According to LAK on r2SCAN geometries, an O atom (bonded to 3 In and 1 Zn; 3.20 Å from the defect) at an O vacancy with one H 3.1 Å away (charge -1; as H on metal; the missing O was bonded to 3 In; the metals nearest to the vacant site are In at 1.5 Å, In at 2.1 Å, In at 2.4 Å, Zn at 2.4 Å and In at 3.6 Å) in In-Zn-O in the amorphous phase (In:Zn at. ratio 2:1) (remark: such values missed their lab check; a learned potential made the glass; it may ionize in a larger cell; metals trap two of the electrons, and in HSE06 such forms are almost never as stable as charge +1; includes a lasting rearrangement of the glass) has a ¹⁷O quadrupole coupling C_Q (eQV_zz/h) of -3.25 MHz.
According to LAK on r2SCAN geometries, an O atom (neighbours Ga at 1.81 Å (which has 4 O), Ga at 1.83 Å (4 O), Zn at 1.93 Å (4 O); 2.66 Å from the defect) at interstitial H (charge -1; as H on metal; nearest metals In at 1.8 Å, In at 2.2 Å, Ga at 2.7 Å, Zn at 2.8 Å and Ga at 2.9 Å) in amorphous In-Ga-Zn oxide (In:Ga:Zn = 2:1:2) (remark: such values missed their lab check; a learned potential made the glass; usually not the lowest form at this charge) has a ¹⁷O quadrupole coupling C_Q (eQV_zz/h) of 4.81 MHz and a quadrupolar asymmetry parameter η$_{Q}$ of 0.08.
According to DFT-r2SCAN, an O atom (bonded to 1 In and 3 Zn; to 2 In and 2 Zn without the defect; 2.61 Å from the defect) at interstitial H (charge -1; as H on metal; nearest metals In at 1.8 Å, Zn at 2.7 Å, In at 2.8 Å, Zn at 2.9 Å and Zn at 2.9 Å) in amorphous In-Zn oxide (In:Zn = 1:5) (remark: such values missed their lab check; a learned potential made the glass; usually not the lowest form at this charge; includes a lasting rearrangement of the glass) has a ¹⁷O quadrupole coupling C_Q (eQV_zz/h) of -3.47 MHz and a quadrupolar asymmetry parameter η$_{Q}$ of 0.80.
According to HSE06 on r2SCAN geometries, an O atom (bonded to 1 In and 2 Ga; 2.85 Å from the defect) at an O vacancy holding one H (charge -1; as H on metal; the missing O was bonded to 1 In and 2 Ga; nearest metals Ga at 1.8 Å, In at 2.4 Å, Ga at 2.8 Å, In at 3.4 Å and Ga at 3.5 Å) in In-Ga-Zn oxide (amorphous, 3:2:1 metal atomic ratio) (remark: such values missed their lab check; a learned potential made the glass; it may ionize in a larger cell; metals trap two of the electrons, and in HSE06 such forms are almost never as stable as charge +1) has a ¹⁷O quadrupole coupling C_Q (eQV_zz/h) of 5.90 MHz.
At the LAK on r2SCAN geometries level, an O atom (bonded to 3 Ga; 3.51 Å from the defect) at interstitial H (charge +1; as a hydroxyl; nearest metals Ga at 2.4 Å, Ga at 2.5 Å, Ga at 2.7 Å, Ga at 2.7 Å and In at 3.5 Å) in In-Ga-O in the amorphous phase (In:Ga at. ratio 1:5) (remark: such values missed their lab check; a learned potential made the glass; includes a lasting rearrangement of the glass) shows a ¹⁷O quadrupole coupling C_Q (eQV_zz/h) of 4.64 MHz.
According to r2SCAN with semicore states, an O atom (bonded to 2 In and 1 Zn at 1.96 to 2.16 Å) in amorphous InGaZnO$_{4}$ quenched at 3 K/ps (defect-free, melt-quenched sample 6) (remark: such values missed their lab check; a learned potential made the glass) has a ¹⁷O quadrupole coupling C_Q (eQV_zz/h) of 5.19 MHz.
At the DFT-r2SCAN level, an O atom (bonded to 2 In and 1 Ga; 3.24 Å from the defect) at interstitial H (charge -1; as H on metal; nearest metals Ga at 1.7 Å, Ga at 1.8 Å, Ga at 2.6 Å, Zn at 2.7 Å and In at 3.1 Å) in amorphous In-Ga-Zn oxide (In:Ga:Zn = 1:4:1) (remark: such values missed their lab check; a learned potential made the glass; usually not the lowest form at this charge; the sign means little, as η is near 1) shows a ¹⁷O quadrupole coupling C_Q (eQV_zz/h) of 5.51 MHz and a quadrupolar asymmetry parameter η$_{Q}$ of 1.
At the r2SCAN with semicore states level, an O atom (bonded to 2 In, 1 Ga and 1 Zn at 1.82 to 2.19 Å) in In-Ga-Zn oxide (amorphous, 5:1:6 metal atomic ratio) (defect-free, melt-quenched sample 7) (remark: such values missed their lab check; a learned potential made the glass; the sign means little, as η is near 1) shows a ¹⁷O quadrupole coupling C_Q (eQV_zz/h) of -2.11 MHz.
According to DFT-r2SCAN, an O atom (bonded to 2 Ga and 1 Zn; to 3 Ga and 1 Zn without the defect; 1.86 Å from the defect) at an O vacancy (charge +2; the missing O was bonded to 2 Ga and 1 Zn; nearest metals Ga at 1.6 Å, Ga at 2.0 Å, Zn at 2.0 Å, Zn at 3.0 Å and Zn at 3.4 Å) in amorphous Ga-Zn oxide (Ga:Zn = 1:1) (remark: such values missed their lab check; a learned potential made the glass; includes a lasting rearrangement of the glass) has a ¹⁷O quadrupole coupling C_Q (eQV_zz/h) of 5.33 MHz and a quadrupolar asymmetry parameter η$_{Q}$ of 0.44.
According to r2SCAN with semicore states, an O atom (bonded to 2 In and 1 Ga at 1.87 to 2.07 Å) in In-Ga-O in the amorphous phase (In:Ga at. ratio 2:1) (defect-free, melt-quenched sample 8) (remark: such values missed their lab check; a learned potential made the glass) has a ¹⁷O quadrupole coupling C_Q (eQV_zz/h) of 3.96 MHz.
At the DFT-r2SCAN level, an O atom (bonded to 2 In, 1 Ga and 1 Zn; 3.52 Å from the defect) at interstitial H (charge -1; as a hydroxyl; nearest metals Ga at 2.4 Å, Ga at 2.5 Å, In at 2.6 Å, Ga at 2.8 Å and In at 3.2 Å) in In-Ga-Zn oxide (amorphous, 2:3:1 metal atomic ratio) (remark: such values missed their lab check; a learned potential made the glass; the structure isn't a minimum in HSE06; metals trap two of the electrons, and in HSE06 such forms are almost never as stable as charge +1) shows a ¹⁷O quadrupole coupling C_Q (eQV_zz/h) of 2.15 MHz and a quadrupolar asymmetry parameter η$_{Q}$ of 0.82.
At the LAK on r2SCAN geometries level, an O atom (bonded to 2 Ga and 2 Zn at 1.85 to 2.24 Å) in amorphous Ga-Zn oxide (Ga:Zn = 2:1) (defect-free, quenched sample 5) (remark: such values missed their lab check; a learned potential made the glass) shows a ¹⁷O quadrupole coupling C_Q (eQV_zz/h) of 2.56 MHz.
According to LAK on r2SCAN geometries, an O atom (bonded to 2 In and 1 Zn; 3.36 Å from the defect) at an O vacancy (charge +2; the missing O was bonded to 2 In and 1 Zn; nearest metals Zn at 2.3 Å, In at 2.3 Å, In at 2.8 Å, In at 3.1 Å and In at 3.2 Å) in amorphous In-Ga-Zn oxide (In:Ga:Zn = 2:1:3) (remark: such values missed their lab check; a learned potential made the glass) has a ¹⁷O quadrupole coupling C_Q (eQV_zz/h) of 5.37 MHz.
At the LAK on r2SCAN geometries level, an O atom (bonded to 1 Ga and 2 Zn; 2.64 Å from the defect) at an O vacancy holding two H (charge +2; as one H on metal and a hydroxyl; the missing O was bonded to 1 Ga and 3 Zn; nearest metals Ga at 1.7 Å, Zn at 2.3 Å, Zn at 2.8 Å, Zn at 3.0 Å and Zn at 3.4 Å) in Ga-Zn-O in the amorphous phase (Ga:Zn at. ratio 1:2) (remark: such values missed their lab check; a learned potential made the glass) shows a ¹⁷O quadrupole coupling C_Q (eQV_zz/h) of 4.04 MHz.
At the LAK on r2SCAN geometries level, an O atom (bonded to 1 Ga and 2 Zn at 1.81 to 1.97 Å) (the higher in coupling of 2 such) in In-Ga-Zn oxide (amorphous, 1:3:6 metal atomic ratio) (defect-free, melt-quenched sample 8) (remark: such values missed their lab check; a learned potential made the glass) shows a ¹⁷O quadrupole coupling C_Q (eQV_zz/h) of 4.31 MHz.
At the HSE06 on r2SCAN geometries level, an O atom (bonded to 2 In and 1 Ga; 2.61 Å from the defect) at interstitial H (charge +1; as a hydroxyl; nearest metals Ga at 2.4 Å, In at 2.6 Å, In at 2.6 Å, In at 2.7 Å and In at 2.9 Å) in In-Ga-O in the amorphous phase (In:Ga at. ratio 1:1) (remark: such values missed their lab check; a learned potential made the glass) shows a ¹⁷O quadrupole coupling C_Q (eQV_zz/h) of 5.26 MHz.
According to HSE06 on r2SCAN geometries, an O atom (neighbours In at 2.07 Å (which has 5 O), In at 2.12 Å (6 O), In at 2.13 Å (6 O); 2.69 Å from the defect) at interstitial H (charge -1; as H on metal; nearest metals In at 1.8 Å, Ga at 2.3 Å, In at 2.9 Å, In at 2.9 Å and In at 3.7 Å) in amorphous In-Ga-Zn oxide (In:Ga:Zn = 10:1:1) (remark: such values missed their lab check; a learned potential made the glass; usually not the lowest form at this charge; the sign means little, as η is near 1) has a ¹⁷O quadrupole coupling C_Q (eQV_zz/h) of 3.77 MHz and a quadrupolar asymmetry parameter η$_{Q}$ of 0.99.
According to LAK on r2SCAN geometries, an O atom (bonded to 3 Ga at 1.86 to 1.94 Å) in In-Ga-Zn oxide (amorphous, 1:2:1 metal atomic ratio) (defect-free, melt-quenched sample 8) (remark: such values missed their lab check; a learned potential made the glass) has a ¹⁷O quadrupole coupling C_Q (eQV_zz/h) of 4.20 MHz.
According to HSE06 on r2SCAN geometries, an O atom (bonded to 4 In; 3.95 Å from the defect) at interstitial H (charge +1; as a hydroxyl; nearest metals In at 2.4 Å, In at 2.7 Å, In at 2.8 Å, In at 2.9 Å and In at 3.7 Å) in amorphous In$_{2}$O$_{3}$ (a-In$_{2}$O$_{3}$) (remark: such values missed their lab check; a learned potential made the glass) has a ¹⁷O quadrupole coupling C_Q (eQV_zz/h) of 3.00 MHz.
According to DFT-r2SCAN, an O atom (bonded to 3 Ga; 2.44 Å from the defect) at interstitial H (charge -1; as H on metal; nearest metals Ga at 1.6 Å, Ga at 2.0 Å, Ga at 2.9 Å, Ga at 3.0 Å and In at 3.1 Å) in amorphous In-Ga oxide (In:Ga = 1:2) (remark: such values missed their lab check; a learned potential made the glass; usually not the lowest form at this charge; the sign means little, as η is near 1) has a ¹⁷O quadrupole coupling C_Q (eQV_zz/h) of -4.91 MHz and a quadrupolar asymmetry parameter η$_{Q}$ of 0.97.
At the DFT-r2SCAN level, an O atom (bonded to 3 Ga; 3.75 Å from the defect) at interstitial H (charge -1; as H on metal; nearest metals Zn at 1.7 Å, Ga at 1.7 Å, Zn at 2.8 Å, Ga at 3.1 Å and Ga at 3.1 Å) in Ga-Zn-O in the amorphous phase (Ga:Zn at. ratio 5:1) (remark: such values missed their lab check; a learned potential made the glass; usually not the lowest form at this charge; the sign means little, as η is near 1) shows a ¹⁷O quadrupole coupling C_Q (eQV_zz/h) of 5.39 MHz and a quadrupolar asymmetry parameter η$_{Q}$ of 0.92.
At the LAK on r2SCAN geometries level, an O atom (bonded to 4 Zn; 3.04 Å from the defect) at interstitial H (charge -1; as H on metal; nearest metals Zn at 1.7 Å, Zn at 1.7 Å, Ga at 2.9 Å, Zn at 3.2 Å and Zn at 3.2 Å) in amorphous Ga-Zn oxide (Ga:Zn = 1:5) (remark: such values missed their lab check; a learned potential made the glass; usually not the lowest form at this charge) shows a ¹⁷O quadrupole coupling C_Q (eQV_zz/h) of 2.33 MHz.
At the HSE06 on r2SCAN geometries level, an O atom (bonded to 2 In and 2 Zn; 3.03 Å from the defect) at an O vacancy (charge 0; the missing O was bonded to 2 In and 2 Zn; nearest metals Zn at 1.6 Å, In at 1.9 Å, In at 2.4 Å, Zn at 2.6 Å and Ga at 3.3 Å) in In-Ga-Zn oxide (amorphous, 1:1:2 metal atomic ratio) (remark: such values missed their lab check; a learned potential made the glass) shows a ¹⁷O quadrupole coupling C_Q (eQV_zz/h) of 2.98 MHz.
At the LAK on r2SCAN geometries level, an O atom (bonded to 1 In and 3 Zn; to 4 Zn without the defect; 2.26 Å from the defect) at an O vacancy (charge +2; the missing O was bonded to 2 In and 1 Zn; nearest metals In at 2.1 Å, Zn at 2.2 Å, In at 2.3 Å, Zn at 2.6 Å and Zn at 3.2 Å) in In-Zn-O in the amorphous phase (In:Zn at. ratio 1:2) (remark: such values missed their lab check; a learned potential made the glass) shows a ¹⁷O quadrupole coupling C_Q (eQV_zz/h) of -2.08 MHz.